Formula, System, Theory, Remark, Result
bare TiN(100), "reaction NiCp2 → Ni(C5H5)* + C5H5* (NiCp2 = bis(cyclopentadienyl)nickel) at a full inhibitor layer of butanethiol (bound by BuSH → C4H9S* + ½ H2; 5.6 per nm²), less one molecule per cell,, 1.78 nm² cell, gas at 10 Pa", transition-state theory on rev-vdW-DF2//r2SCAN+rVV10, "not checked against measurements; from a constrained structure, not a true saddle; the final products' energy is unknown; the inhibitors move aside, over an unknown barrier; the reference layer relaxed to a lower form; with estimated vibrations", "log10 of the net rate per site in s⁻¹, ignoring competing reactions (150 °C) -47.6; log10 of the net rate per site in s⁻¹, ignoring competing reactions (250 °C) -38.5; log10 of the net rate per site in s⁻¹, ignoring competing reactions (350 °C) -32.2"
"bare NiSi(010), in the setting Pnma, whose b is the shortest axis", "reaction MoO2Cl2 → MoO2Cl* + Cl*, 1.13 nm² cell", RPBE//r2SCAN+rVV10, not checked against measurements; the slab has a lower form, reaction energy (from the separated reactants to the adsorbed products) -1.88 eV
bare Ru(0001) surface, "reaction [C6H17N2Si]* + HfCp2Me2 → Me* + [C6H17N2Si]Hf(C5H5)2Me* (HfCp2Me2 = bis(cyclopentadienyl)dimethylhafnium) at a full inhibitor layer of bis(dimethylamino)dimethylsilane (bound by SiMe2(NMe2)2 → SiC6H17N2* + ½ H2; 1.9 per nm²), less one molecule per cell,, slab cell with a surface area of 1.57 nm²", rev-vdW-DF2//r2SCAN+rVV10, not checked against measurements, reaction energy (from the separated reactants to the adsorbed products) 0.33 eV
dried amorphous SiO2 surface exposing strained Si sites (free OH density 1.4 nm⁻²), "reaction O-H* + Ru(tmm)(CO)3 → O-Ru(CO)3(tmm·H)* (Ru(tmm)(CO)3 = tricarbonyl(trimethylenemethane)ruthenium) at a full inhibitor layer of butanethiol (bound by BuSH → C4H9S* + H*; 0.7 per nm²), slab cell with a surface area of 1.45 nm²", rev-vdW-DF2//r2SCAN+rVV10, "not checked against measurements; from a constrained structure, not a true saddle; one patch of a glass that a learned potential made; the slab has a lower form; the true top may be higher", "transition-state energy (relative to the separated reactants) 0.47 eV; shift of the transition-state energy by the inhibitor (inhibited less uninhibited surface, each at its best site) 0.20 eV"
OH-terminated amorphous HfO2 (6.7 OH nm⁻²), "reaction [C6H6N]* + InMe3 → Me* + [C6H6N]InMe2 (InMe3 = trimethylindium) at a full inhibitor layer of aniline (bound by aniline + OH* → C6H6N* + H2O; 4.2 per nm²), less one molecule per cell,, slab cell with a surface area of 1.19 nm²", HSE06-D3(BJ)//r2SCAN+rVV10, "not checked against measurements; from a constrained structure, not a true saddle; one patch of a glass that a learned potential made; the products lie above the transition state", transition-state energy (relative to the separated reactants) 0.32 eV
bare Mo(110) surface, "MoCl5 adsorbed on a full inhibitor layer of FC6H4NH2 (bound by FC6H4NH2 → C6H5NF* + ½ H2; 2.6 per nm²), less one molecule per cell,, at a gas pressure of 10 Pa, in a 1.54 nm² simulation cell", transition-state theory on rev-vdW-DF2//r2SCAN+rVV10, not checked against measurements; its electronic state is in doubt; with estimated vibrations, "log10 of the equilibrium fractional coverage by the intact molecule, ignoring reactions (400 °C) 0.0"
bare Cu(111) surface, "reaction Ru(tmm)(CO)3 → Ru(tmm)(CO)2* + CO* (Ru(tmm)(CO)3 = tricarbonyl(trimethylenemethane)ruthenium) at a full inhibitor layer of 2,2,6,6-tetramethyl-3,5-heptanedione (enol) (bound by Hthd → C11H19O2* + ½ H2; 1.3 per nm²), slab cell with a surface area of 1.48 nm²", r2SCAN+rVV10, "not checked against measurements; the inhibitors move aside, over an unknown barrier; the top may be a constrained point on the way into the layer", "shift of the transition-state energy by the inhibitor (inhibited less uninhibited surface, each at its best site) 0.57 eV"
bare W(110) surface, "reaction [C6H6N]* + HfCp2Cl2 → Cl* + [C6H6N]Hf(C5H5)2Cl* (HfCp2Cl2 = dichlorobis(cyclopentadienyl)hafnium) at a full inhibitor layer of aniline (bound by aniline → C6H6N* + ½ H2; 2.7 per nm²), less one molecule per cell,, at a gas pressure of 10 Pa, in a 1.48 nm² simulation cell", transition-state theory on optB88-vdW//r2SCAN+rVV10, "not checked against measurements; from a constrained structure, not a true saddle; the product can fall back, so it assumes a further step that takes 1 s; with estimated vibrations", "log10 of the net rate per site in s⁻¹, ignoring competing reactions (150 °C) -4.1; log10 of the net rate per site in s⁻¹, ignoring competing reactions (250 °C) -4.4; log10 of the net rate per site in s⁻¹, ignoring competing reactions (350 °C) -6.0"
"model native oxide of Mo: a-MoO3, 4.1 OH nm⁻²", "reaction O-H* + Ru(tmm)(CO)3 → O-Ru(CO)3(tmm·H)* (Ru(tmm)(CO)3 = tricarbonyl(trimethylenemethane)ruthenium) at a full inhibitor layer of aniline (bound by aniline + OH* → C6H6N* + H2O; 2.7 per nm²), less one molecule per cell,, slab cell with a surface area of 1.46 nm²", optB88-vdW//r2SCAN+rVV10, "not checked against measurements; from a constrained structure, not a true saddle; one patch of a glass that a learned potential made", "transition-state energy (relative to the separated reactants) -0.05 eV; activation barrier (from the adsorbed state) 1.17 eV; shift of the transition-state energy by the inhibitor (inhibited less uninhibited surface, each at its best site) -0.05 eV"
"NiAl (110), bare", "reaction Hf(NEtMe)4 → Hf(NEtMe)3* + NEtMe* (Hf(NEtMe)4 = tetrakis(ethylmethylamido)hafnium), at a gas pressure of 10 Pa, in a 0.92 nm² simulation cell", transition-state theory on rev-vdW-DF2//r2SCAN+rVV10, this method missed its lab check on sticking probabilities; crowded by its periodic images, log10 of the rate constant of the reaction from the adsorbed state in s⁻¹ (250 °C) 7.5
"OH/H-terminated Si0.5Ge0.5(100) (Si-OH and Ge-H on every dimer, alternating from side to side along the row)", "inhibitor layer of (dimethylamino)trimethylsilane (bound by SiMe3(NMe2) + H* → SiC3H9* + C2H7N), slab cell with a surface area of 1.22 nm²", r2SCAN+rVV10, this method missed its lab check on layers' densities and losses, reaction energy per added molecule (from 0 to 0.8 per nm²) -1.09 eV
bare Rh(111) surface, "reaction HfCl4 → HfCl3* + Cl* at a full inhibitor layer of (dimethylamino)trimethylsilane (bound by SiMe3(NMe2) → SiC5H14N* + ½ H2; 2.0 per nm²), slab cell with a surface area of 0.99 nm²", rev-vdW-DF2//r2SCAN+rVV10, "not checked against measurements; from a constrained structure, not a true saddle; its electronic state is in doubt; r2SCAN+rVV10's magnetism here may be an artefact; the inhibitors move aside, over an unknown barrier; the top may be a constrained point on the way into the layer", "transition-state energy (relative to the separated reactants) 0.09 eV; shift of the transition-state energy by the inhibitor (inhibited less uninhibited surface, each at its best site) 2.03 eV"
OH-functionalized 4H-SiC(0001) with one group on each top-layer Si atom, "reaction O-H* + Ru(dmbd)(CO)3 → O-Ru(CO)3(dmbd·H)* (Ru(dmbd)(CO)3 = tricarbonyl(2,3-dimethylbutadiene)ruthenium), slab cell with a surface area of 0.98 nm²", ωB97M-V//r2SCAN+rVV10, r2SCAN+rVV10 missed its lab check on barriers; on the hexagonally stacked one of this polytype's two terraces, activation barrier (from the adsorbed state) 2.12 eV; transition-state energy (relative to the separated reactants) 1.46 eV
OH-terminated amorphous Al2O3 (7.2 OH nm⁻²), "reaction O-H* + Si3H8 → O-SiH(SiH3)2* + H2, slab cell with a surface area of 1.11 nm²", ωB97M-V//r2SCAN+rVV10, r2SCAN+rVV10 missed its lab check on barriers; a higher saddle may lie on the way; an unconfirmed saddle; one patch of a glass that a learned potential made; other bonds change too; the slab has a lower form, transition-state energy (relative to the separated reactants) 0.45 eV
2×1-reconstructed Ge(100) with both atoms of each dimer terminated by one H apiece, "reaction Ge-H* + SiHCl3 → Ge-Cl* + SiH2Cl2, at a gas pressure of 10 Pa, in a 1.28 nm² simulation cell", transition-state theory on rev-vdW-DF2//r2SCAN+rVV10, this method missed its lab check on sticking probabilities, Arrhenius activation energy of the reaction from the adsorbed state (250 °C) 1.20 eV; log10 of the rate constant of the reaction from the adsorbed state in s⁻¹ (250 °C) 0.9; log10 of the reverse rate constant in s⁻¹ (250 °C) 1.6; log10 of the reaction probability per collision (250 °C) -13.6
"AlN(0001), with NH2 on three in four of the top Al atoms and NH3 on the rest, carrying the product of Mo(MeCp)(CO)2(NO) → Mo(MeCp)(CO)(NO)* + CO", "reaction Mo(MeCp)(CO)(NO)* + H2 → MoH(CO)(NO)* + MeCpH, at a gas pressure of 10 Pa, in a 1.00 nm² simulation cell", transition-state theory on r2SCAN+rVV10, not checked against measurements; other bonds change too; the adsorbed and transition states count from slightly different forms of the surface; the polar slab has an unscreened field; the reference surface relaxed to a lower form, "log10 of the net rate per site in s⁻¹, ignoring competing reactions (150 °C) -13.3; log10 of the net rate per site in s⁻¹, ignoring competing reactions (250 °C) -9.9; log10 of the net rate per site in s⁻¹, ignoring competing reactions (350 °C) -7.7; log10 of the net rate per site in s⁻¹, ignoring competing reactions (450 °C) -6.2"
"disordered RuO2 layer on Ru(0001), with 3.8 OH per nm² (a model of ruthenium's native oxide)", "tetrakis(dimethylamido)hafnium adsorbed on a full inhibitor layer of bis(dimethylamino)dimethylsilane (bound by SiMe2(NMe2)2 + H* → SiC4H12N* + C2H7N; 1.9 per nm²), less one molecule per cell,, 1.57 nm² cell", optB88-vdW//r2SCAN+rVV10, not checked against measurements; its electronic state is in doubt; one patch of a glass that a learned potential made, molecular adsorption energy (negative if bound) -2.13 eV
amorphous Si3N4 with 4.3 NH2 and 4.3 NH per nm², "reaction N-H* + MoCl5 → N-MoCl4* + HCl at a full inhibitor layer of phenol (bound by phenol → C6H5O* + H*; 1.7 per nm²), 1.16 nm² cell", r2SCAN+rVV10, one patch of a glass that a learned potential made; the slab has a lower form, reacting Mo-N distance at the transition state 2.00 Å; reacting N-H distance at the transition state (shorter of two) 1.74 Å; reacting N-H distance at the transition state (longer of two) 3.23 Å; reacting Mo-Cl distance at the transition state 3.83 Å; reacting H-Cl distance at the transition state 1.36 Å
bare Co(0001), "reaction C4H9S* → C4H9* + S* at a full inhibitor layer of butanethiol (bound by BuSH → C4H9S* + ½ H2; 6.1 per nm²), 1.47 nm² cell", transition-state theory on rev-vdW-DF2//r2SCAN+rVV10, r2SCAN+rVV10 missed its lab check on layers' densities and losses; other bonds change too; the products may lie far above their lowest places; with estimated vibrations, log10 of the reverse rate constant in s⁻¹ (250 °C) 12.6